First-principles data

- reactant complex of the gas-phase reaction Hf(CH3O)3Cp + SiF(OH)(OSiH3)2 → Hf(OSiF(OSiH3)2)(CH3O)3 + CpH, singlet; second reactant: a molecular model of a silanol beside a fluoride; surface modeled: silica: ωB97X-D3(BJ) Hf-C internuclear distance for the bond broken in going from reactants to products 2.48 Å, Mayer bond order (MBO) of the Hf–C bond cleaved during the reaction 1.78, H-O internuclear distance for the bond broken in going from reactants to products 0.99 Å, Mayer bond order (MBO) of the H–O bond cleaved during the reaction 0.86, separation of the hafnium and oxygen atoms between which the reaction forms a bond 3.55 Å, Mayer bond order (MBO) of the Hf–O bond created during the reaction 0.06
- fluorinated α-Al2O3(0001), with 15.3 bridging F per nm², etch step *AlF3 + *O + HF(g) + H2O(g) → *AlF3-F + *O-H + H2O(g) (HF splitting its H-F bond over AlF3 and O, with H2O as the proton's relay), 1.37 nm² cell: RPBE//r2SCAN+rVV10 (remark: not checked against measurements; a surface atom is also pulled from its site) ΣE(isolated products) − ΣE(isolated reactants) 0.27 eV, ΔE_rxn from isolated reactants to adsorbed products (before desorption) -0.15 eV, energy required to desorb the volatile reaction product 0.43 eV
- HfF4(100) with an extra HfF4 formula unit, reaction Hf(acac)4* → Hf(acac)4(g) at the added Hf atom (originally bonded to 6 F), 1.52 nm² cell: ωB97M-V//r2SCAN+rVV10 (remark: not checked against measurements; a state may be metastable; crowded by its periodic images) E_des(etch product) 3.32 eV
- the reaction HCl* → Cl* + H* on Rh(111) precovered with 6.0 N per nm², 1.01 nm² cell: harmonic transition-state theory on r2SCAN+rVV10//rev-vdW-DF2 (remark: the same calculation in rev-vdW-DF2 missed its lab check on clean surfaces' barriers; the layer rearranges into a lower form than its reference; the layer has a lower arrangement that the search missed; the slab's lower magnetic state isn't used) log₁₀(k_−1/s⁻¹), reverse step, per site with θ = 1 for each reacting adsorbate, T = 300 °C 6.7
- HfSiO4 (I41/amd), vacancy of O, charge -3, spin 1/2, about Cs symmetry, nucleus: Hf with 8 O at 2.09 to 2.38 Å, 5.79 Å from the atom with the most spin: HSE06 (remark: the state is in doubt) atomic spin population (Voronoi partitioning) 0.011 electrons, integrated d spin density inside the atomic PAW sphere 0.011 electrons
- Cp(ads) + O(ads) → cyclo[CCHCHCHCH](ads) + OH(ads) on the Mo(111) surface: rev-vdW-DF2 (remark: this method missed its lab check; the barrier may be far too high, as the path may not begin at the reactant's lowest pose) Ea relative to separately adsorbed reactants 1.31 eV
- gas-phase dissociative electron attachment e⁻ + Al(iPr)Cl2 → AlCl2⁻ + iPr: r2SCAN-D4//ωB97X-D3(BJ) (remark: not checked against measurements) Eth (thermochemical, 0 K) 0.69 eV
- amorphous In-Ga-Zn-O (In:Ga:Zn = 1:4:1), H atom (of a hydroxyl; nearest O at 0.969 and 2.34 Å; its O has Ga at 1.92 Å (which has 5 O), Ga at 2.02 Å (4 O)) at interstitial H (charge -1; as a hydroxyl; nearest metals Ga at 2.4 Å, Ga at 2.5 Å, Ga at 2.9 Å, In at 3.1 Å and Ga at 3.3 Å): LAK on r2SCAN geometries (remark: such values missed their lab check, which had only other elements; a learned potential made the glass; metals trap two of the electrons, and in HSE06 such forms are almost never as stable as charge +1) NQCC C_Q for ²H 0.292 MHz, quadrupole asymmetry parameter η 0.05
- monoclinic zirconia (P2_1/c, no. 14), O self-interstitial adjacent to the O self-interstitial (O(i)–O(i)), charge +2, C1 symmetry, atom: the defect's O with the longer distance to its nearest O, with 1 O and 3 Zr as neighbours: r2SCAN on-site force constant along the stiffest axis (all other atoms fixed) 25.7 eV/Å², on-site force constant along the intermediate principal axis (all other atoms fixed) 10.2 eV/Å², on-site force constant along the softest direction (all other atoms fixed) 3.43 eV/Å²
- gaseous PtF6⁺, quartet, cation of: platinum hexafluoride: PBE0-D3(BJ)//ωB97X-D3(BJ) (remark: the doublet is spin-contaminated, so the true gap may differ much) electronic energy of the doublet relative to the quartet 0.33 eV
- H-covered Si(001)-2×1 with unrebonded SB steps, reaction Si3H8(g) + H* → SiH3* + Si2H6(g) (exchange with a surface group; the molecule's Si atom gives one of its own H atoms to the leaving group, and takes the surface's) at a surface Si atom at a step's edge, 4.73 nm² cell: transition-state theory on ωB97M-V//r2SCAN+rVV10 with a CCSD(T) cluster correction (remark: not checked against measurements) log₁₀ of the rate of crossing the barrier from the gas, per free site, in s⁻¹, at p = 1 Torr and T = 400 °C -9.0, log₁₀ of the rate of crossing the barrier from the gas, per free site, in s⁻¹, at p = 1 Torr and T = 600 °C -6.6, log₁₀ of the rate of crossing the barrier from the gas, per free site, in s⁻¹, at p = 1 Torr and T = 800 °C -5.0, log₁₀ of the rate of crossing the barrier from the gas, per free site, in s⁻¹, at p = 1 Torr and T = 1000 °C -3.9, base-10 logarithm of the rate constant (s⁻¹) at 400 °C, with the adsorbed state as the initial state -0.7, base-10 logarithm of the rate constant (s⁻¹) at 600 °C, with the adsorbed state as the initial state 2.4
- gas-phase dissociative electron attachment e⁻ + TiCl(NMe2) → Ti(NMe2)⁻ + Cl: B2GP-PLYP-D3(BJ)//ωB97X-D3(BJ) (remark: not checked against measurements) Eth (thermochemical, 0 K) 4.48 eV
- β-gallium oxide (C2/m, no. 12), O vacancy adjacent to a H interstitial defect (V(O)–H(i)), on the O site with 3 Ga neighbours at a mean 1.91 Å, net spin 1 μB at charge +2 and 0 μB at charge +1, in a metastable form at charge +1: HSE06 (remark: one charge is never the lowest (negative U); the pair isn't bound at some charges; the host also self-traps holes; such energies were too low in their lab check) vertical PL energy, valence band hole captured by the defect at q = +1 0.86 eV, vertical absorption energy for exciting a valence band electron to the defect at charge +2 3.40 eV
- N_O defect in a-Ga-Zn-O (Ga/Zn = 5/1), at an O site originally bonded to Ga at 1.82 Å, Ga at 1.84 Å, Ga at 1.95 Å: HSE06 (relaxed in HSE06) (remark: a learned potential made the glass; not checked against measurements, and a related check on crystals missed; one site in one model; may include the glass's own relaxation; includes a lasting rearrangement of the glass) effective two-electron correlation energy (U_eff) -0.85 eV
- clean Cu(111), tetrakis(dimethylamido)hafnium adsorbed on a full inhibitor layer of pivalic acid (bound by tBuCOOH → C5H9O2* + ½ H2; 3.4 per nm²), less one molecule per cell,, 1.48 nm² cell: r2SCAN+rVV10 (remark: the inhibitors move aside, over an unknown barrier) d_min(Hf_molecule–Cu_surface) 2.87 Å, vertical position of the precursor's Hf atom relative to the topmost non-hydrogen atom of the unperturbed layer, positive above -2.2 Å, net Bader charge of the adsorbed molecule 0.24 e
- hydrogen-passivated (2×1) reconstruction of the silicon (001) surface, outside the reaction site, reaction SnH4(g) → SnH3* + H* (dissociative adsorption) at the two atoms of one dimer (bare Ge and bare Ge), 2.36 nm² cell: r2SCAN+rVV10 (remark: not checked against measurements) adsorption energy prior to reaction, negative for binding -0.51 eV, reaction energy with the separated reactants as the zero of energy, to the product -2.20 eV
- reaction CH2ClBr(g) + e⁻ → CH2Br⁻(g) + Cl(g): CCSD(T)//ωB97X-D3(BJ) (remark: not checked against measurements) Eth (thermochemical, 0 K) 2.43 eV
- a-InGaZnO4 (cooling rate 270 K/ps), Ga atom (bonded to 4 O; 3.73 Å from the defect) at an O vacancy (charge +2; the missing O was bonded to 1 Ga and 2 Zn; nearest metals Ga at 2.0 Å, Ga at 3.0 Å, Zn at 3.0 Å, Zn at 3.0 Å and Ga at 3.1 Å): LAK on r2SCAN geometries (remark: such values missed their lab check; a learned potential made the glass; includes a lasting rearrangement of the glass) ⁷¹Ga NMR quadrupolar coupling parameter C_Q -9.7 MHz
- interstitial O2 in an amorphous In–Ga–Zn oxide with atomic ratio In:Ga:Zn = 1:1:4, at a site beside a void where it rests at charge 0 as a triplet O2 molecule, with O bonded to Zn at 2.48 Å, and O bonded to no metal: HSE06 (relaxed in HSE06) (remark: a learned potential made the glass; not checked against measurements, and a related check on crystals missed; one site in one model) effective two-electron correlation energy (U_eff) 0.19 eV
- NO(ads) on W(110): rev-vdW-DF2 (remark: this method missed its lab check on binding energies; some starts fell apart, so it may be short-lived) Gibbs adsorption energy within the harmonic approximation at 200 °C and 10 Pa -2.53 eV, Gibbs adsorption energy within the harmonic approximation at 300 °C and 10 Pa -2.27 eV, Gibbs adsorption energy within the harmonic approximation at 400 °C and 10 Pa -2.02 eV
- zinc-blende InAs (F-43m), P on As's site, neutral: r2SCAN (remark: the host's gap nearly or wholly closes in this functional) P–In bond-stretching force constant (4 nearest In neighbours) 5.1 eV/Å²
- SiO2 with an amorphous structure, one CO2 molecule, at one cell's bottleneck, in a ring of 7 Si and 7 O atoms, centred 2.06 Å from the nearest atom of the undisturbed glass, closest contact C to O 2.55 Å: r2SCAN+rVV10 (remark: a learned potential made the glass) distance covered in the barrier-crossing hop 4.7 Å, maximum net displacement of a glass atom in the jump over the barrier 0.6 Å, migration energy Em for that individual jump from its shallower side, computed with coarser settings 0.37 eV, energy barrier for that single jump from its lower-energy side at coarser settings 0.85 eV
- amorphous In-Ga-Zn-O (In:Ga:Zn = 3:2:1), O atom (bonded to 2 Ga and 1 Zn; 2.49 Å from the defect) at an O vacancy holding two H (charge 0; as two H on metals; the missing O was bonded to 2 In, 1 Ga and 1 Zn; nearest metals Zn at 1.9 Å, Ga at 2.1 Å, In at 2.5 Å, In at 3.1 Å and In at 3.6 Å): r2SCAN (remark: such values missed their lab check; a learned potential made the glass) ¹⁷O QCC (C_Q) 3.91 MHz, quadrupole asymmetry parameter η 0.33
- the aqueous cleavage of the Si-O bond of Si(OH)2(O⁻)-OSiH3 (a cluster model of SiO2 in an alkali) by F⁻, 3 further explicit waters, etchant at 1 mol/L, associative path: DLPNO-CCSD(T)/CBS//B3LYP-D4 plus ωB97M-V/SMD solvation (remark: this method missed its lab check; continuum solvation is poor at so high a charge) maximum Gibbs energy rise from the reactants or any minimum to a later transition state at 25 °C 65.2 kJ/mol, log₁₀(k_TST/s⁻¹) per bond (25 °C, [etchant] = 1 M) 1.4
- gaseous MnOF2⁺, triplet, cation of: difluorooxomanganese: ωB97X-D3(BJ) harm. freq. (mode 1/6, ascending) 131 cm⁻¹, harm. freq. (mode 2/6, ascending) 203 cm⁻¹, harm. freq. (mode 3/6, ascending) 261 cm⁻¹, harm. freq. (mode 4/6, ascending) 696 cm⁻¹, harm. freq. (mode 5/6, ascending) 835 cm⁻¹, harm. freq. (mode 6/6, ascending) 902 cm⁻¹
- acetylacetone (enol) adsorbed on bare wurtzite ZnO(10-10), coverage 0.75 per nm², reacted: split into C5H7O2 (on Zn) and H (on O), 1 O-H bond opened: ωB97M-V//r2SCAN+rVV10 (remark: other products may be lower) ΔE_ads, reactive, from the gas phase (exothermic < 0) -2.53 eV
- gallium zinc oxide (amorphous, 1 Ga per 2 Zn), O atom (bonded to 1 Ga and 3 Zn; 2.89 Å from the defect) at an O vacancy holding one H (charge +1; as H on metal; the missing O was bonded to 4 Zn; nearest metals Zn at 1.8 Å, Zn at 2.0 Å, Zn at 2.5 Å, Zn at 3.0 Å and Ga at 3.0 Å): r2SCAN (remark: not checked against measurements; a learned potential made the glass; without the cell's charged background, about 0.2 eV higher per unit of positive charge; with the core hole its sign may differ) initial-state O 1s core-level shift (CLS) from the mean O binding energy in the defect-free film 0.57 eV, initial-state O 1s core-level shift (CLS) from the same atom's binding energy in the pristine structure 0.27 eV
- breakup of surface-bound SiF3 into surface-bound SiF2 and F fragments on (021)-oriented, Si-terminated C49 TiSi2 (crystal axes chosen so that a < c < b): rev-vdW-DF2 (remark: not checked against measurements) ΔE_rxn (species adsorbed separately) 0.12 eV
- gas-phase ligand exchange Rh(C2H4)2(acac) + Al(CH3)3 → Rh(C2H4)2(CH3) + Al(acac)(CH3)2, acac: acetylacetonate: PW6B95-D3(BJ)//ωB97X-D3(BJ) (remark: not checked against measurements; one step's saddle wasn't found in DFT; a far lower saddle may exist) TS enthalpy at 298 K relative to separated reactants (singlet pathway, step 2 of 2) -81.1 kJ/mol
- MgCu2-type HfMo2: r2SCAN (remark: not checked against measurements) specific Sharvin conductance, (001) plane 0.614 ×10¹⁵ S/m², specific Sharvin conductance, (110) plane 0.622 ×10¹⁵ S/m², specific Sharvin conductance, (111) plane 0.607 ×10¹⁵ S/m², mean ballistic G/A, averaged over all planes 0.620 ×10¹⁵ S/m²
- GaN:Ca,Nb (4.17 and 2.08 cat%, respectively), layered hexagonal structure with the layers fixed flat, stress-free, one quasi-random Ga45Ca2NbN48 cell: PBEsol (remark: not checked against measurements) a-axis lattice parameter 3.344 Å, cell length c 4.695 Å
- La-doped tetragonal (P42/nmc) ZrO2 with La on 6.25% of cation sites and compensating vacancies on 1.56% of O sites, stress-free, one quasi-random Zr30La2O63 cell: HSE06 (remark: not checked against measurements; the tetragonal cell is distorted, and is tetragonal only on average) smallest of the three pseudocubic lattice parameters 5.115 Å, bpc (apc ≤ bpc ≤ cpc) 5.119 Å, longest edge of the pseudocubic cell 5.231 Å